First-principles data

We ran DFT-HSE06 on La2 Ni1 Zn1 (space group Amm2, no. 38) (at 4.5 gigapascals) and found that its calculated VBM–CBM gap is 0.00 eV.
When PtTeO3 (space group P21/m) is calculated with DFT-HSE06, the calculated VBM–CBM gap is 2.36 eV.